Simulation summary

At the hybrid DFT (HSE06) level, orthorhombic VW4Si10 in Fmmm shows a density of states N(E) averaged over approximately EF ± 0.4 eV of 0.188 states/eV per atom.

According to DFT (PBEsol), tetragonal La2InGa4Al3 in P-4m2 (remark: doubtful: it relaxed to a cell whose proportions differ from the given one's by over 8%) has a density of states N(E) averaged over approximately EF ± 0.4 eV of 0.475 states/eV per atom.

According to DFT (r2SCAN), tetragonal Sc2Cu2In in P4/mbm (remark: doubtful: the k-mesh, or the interpolation on it, may be too coarse) has a density of states N(E) averaged over approximately EF ± 0.4 eV of 0.649 states/eV per atom.

According to rev-vdW-DF2, 1T-SiTe2 in P-3m1 (remark: doubtful) has a density of states N(E) averaged over approximately EF ± 0.4 eV of 0.431 states/eV per atom.

At the DFT (r2SCAN) level, a Pt substitutional on Cu in tetragonal PdCuAl2 in P4/mmm (1 in 8) shows a density of states N(E) averaged over approximately EF ± 0.4 eV of 0.206 states/eV per atom.

At the r2SCAN+SOC level, monoclinic Hf2ZrC3 in C2/m shows a density of states N(E) averaged over approximately EF ± 0.4 eV of 0.127 states/eV per atom.

According to DFT (PBEsol), a Mn substitutional on Rh in trigonal Zr3Rh2PdAl3 in P31m (1 in 6) has a density of states N(E) averaged over approximately EF ± 0.4 eV of 0.556 states/eV per atom.

At the vdW-DF-cx level, a neutral Ta-on-Nb antisite defect in tetragonal TiTa2NbC4 in P4/mmm (32-atom cell) shows a density of states N(E) averaged over approximately EF ± 0.4 eV of 0.320 states/eV per atom.